* L12 CrNi3: WC density of states within about 0.4 eV of the Fermi level 1.264 states/eV per atom, spin polarisation near the Fermi level 63.38 %, largest spin moment on one atom 2.058 μB
* ordered AuIn0.5Al1.5 [No. 115], neutral Au_{i} defect, 24-atom cell: r²SCAN density of states within about 0.4 eV of the Fermi level 0.241 states/eV per atom
* Ti6Ga2N [No. 123]: LDA density of states within about 0.4 eV of the Fermi level 1.094 states/eV per atom
* AgIn3 [No. 221], Sn_{In} defect (10-fold site), 1 in 18: r²SCAN density of states within about 0.4 eV of the Fermi level 0.377 states/eV per atom
* Mg2Sc2Au2AgZn [No. 115]: GGA-PBEsol density of states within about 0.4 eV of the Fermi level 0.521 states/eV per atom
* ScV4Al8 [No. 139]: r²SCAN+SOC density of states within about 0.4 eV of the Fermi level 0.604 states/eV per atom
* NbSn2ReSe8 [No. 8]: r²SCAN+rVV10 density of states within about 0.4 eV of the Fermi level 0.440 states/eV per atom
* PdAu3Cu2Sn8 [No. 6]: GGA-PBEsol density of states within about 0.4 eV of the Fermi level 0.376 states/eV per atom, energy of mixing from Pd2CuSn4 and Au2CuSn4 in the R-3m structure -2.228 meV/atom